MgGa (#187) / HSE06 / density of states within about 0.2 eV of the Fermi level: 0.328 states/eV per atom / mean Fermi velocity: 13.27 10⁵ m/s
Co2Al3 (1 0 1) (#139), 8.6 Å film / PBEsol / density of states within about 0.2 eV of the Fermi level: 0.544 states/eV per atom / spin polarisation near the Fermi level: -5.49 % / largest spin moment on one atom: 0.722 μB
GeSi3C (11-20) (#166), 3.6 Å film / r2SCAN (remark: doubtful) / density of states within about 0.2 eV of the Fermi level: 0.458 states/eV per atom
CaLaAuZn (#216) / r2SCAN+SOC / density of states within about 0.2 eV of the Fermi level: 0.628 states/eV per atom / mean Fermi velocity: 4.091 10⁵ m/s
CaYPt2 (1 1 0) (#123), 12.2 Å film / vdW-DF-C09 (remark: doubtful) / density of states within about 0.2 eV of the Fermi level: 0.531 states/eV per atom
YAgSn, (10-10) slab, about 8 Å thick, with Cd for the outermost Ag / vdW-DF-C09 / density of states within about 0.2 eV of the Fermi level: 0.723 states/eV per atom
Ca6AuSb2, (10-10) slab, about 14 Å thick (on the ordered crystal's own axes) / r2SCAN / density of states within about 0.2 eV of the Fermi level: 0.303 states/eV per atom
Pd2Au2AgCu2 (C2/m), (001) surface, 5.9 Å film / HSE06 (remark: doubtful) / density of states within about 0.2 eV of the Fermi level: 0.212 states/eV per atom
Mo6Cr7 (10-11) (#166), 4.1 Å film / PBEsol (remark: doubtful) / density of states within about 0.2 eV of the Fermi level: 1.441 states/eV per atom / spin polarisation near the Fermi level: 1.71 % / largest spin moment on one atom: 2.255 μB
Zr2CoNi (#11) / vdW-DF3-opt1 / density of states within about 0.2 eV of the Fermi level: 0.844 states/eV per atom
Sc8Hf2Zr (1 1 0) (#2), 8.6 Å film / r2SCAN / density of states within about 0.2 eV of the Fermi level: 1.598 states/eV per atom
Sc3O (11-20) (#182), 13.9 Å film / LDA / density of states within about 0.2 eV of the Fermi level: 1.333 states/eV per atom